{"formula": "α-ZrNCl", "sg": "Pmmn", "xc": "r²SCAN+D4", "net magnetization [μB/atom]": 0.0}
{"formula": "CrUO9S", "sg": "P21/c", "xc": "r²SCAN+rVV10", "net magnetization [μB/atom]": 0.0}
{"formula": "PdLi2Cl6", "sg": "R-3", "xc": "vdW-DF-cx", "net magnetization [μB/atom]": 0.0}
{"formula": "GaMgB3", "sg": "R-3m", "xc": "r2SCAN", "net magnetization [μB/atom]": 0.0}
{"formula": "pyrite-type NiAs2", "sg": "Pa-3", "xc": "r2SCAN", "net magnetization [μB/atom]": 0.0}
{"formula": "ZrTe5", "sg": "Cmcm", "xc": "PBE", "net magnetization [μB/atom]": 0.0}
{"formula": "Pb3ZnGe4SiO14", "sg": "P3", "xc": "r2SCAN", "net magnetization [μB/atom]": 0.0}
{"formula": "MoNa2O4", "sg": "Cmcm", "xc": "r2SCAN", "net magnetization [μB/atom]": 0.0}
{"formula": "ZnMgBaI6", "sg": "Pc", "xc": "r²SCAN+rVV10", "net magnetization [μB/atom]": 0.0}
{"formula": "NaBiNi2O6", "sg": "P312", "xc": "r²SCAN+U", "net magnetization [μB/atom]": 0.0}
{"formula": "ZnThPN", "sg": "P4/nmm", "xc": "r²SCAN+rVV10", "net magnetization [μB/atom]": 0.0}
{"formula": "Ni2ZrMg2", "sg": "I4/mmm", "xc": "r2SCAN", "net magnetization [μB/atom]": 0.0}
{"formula": "Cs3Bi2Br9", "sg": "P-3m1", "xc": "r²SCAN+rVV10", "net magnetization [μB/atom]": 0.0}
{"formula": "Bi4NiSm2", "sg": "P-4m2", "xc": "r2SCAN", "remark": "4f moments left out", "net magnetization [μB/atom]": 0.0}
{"formula": "ε-Ti2N", "sg": "P42/mnm", "xc": "r2SCAN", "net magnetization [μB/atom]": 0.0}
{"formula": "OsPS", "sg": "P21/c", "xc": "r2SCAN", "net magnetization [μB/atom]": 0.0}
{"formula": "KCl3", "sg": "Pbca", "xc": "r²SCAN+rVV10", "net magnetization [μB/atom]": 0.0}
{"formula": "Pt3Ba5Sb", "sg": "P3m1", "xc": "r²SCAN+rVV10", "net magnetization [μB/atom]": 0.0}
{"formula": "CsCl-type BiU", "xc": "r²SCAN+rVV10", "net magnetization [μB/atom]": 1.5}
{"formula": "A15 Mo3Sn", "sg": "Pm-3n", "xc": "PBEsol", "net magnetization [μB/atom]": 0.0}
{"formula": "Pt2SnBi", "sg": "P-6m2", "xc": "PBEsol", "net magnetization [μB/atom]": 0.0}
{"formula": "Cs2LiScBr6", "sg": "Fm-3m", "xc": "r²SCAN+rVV10", "net magnetization [μB/atom]": 0.0}
{"formula": "InScO3", "sg": "R3c", "xc": "r2SCAN", "net magnetization [μB/atom]": 0.0}
{"formula": "Ag2SbTeO7", "sg": "Imma", "xc": "r2SCAN", "net magnetization [μB/atom]": 0.1}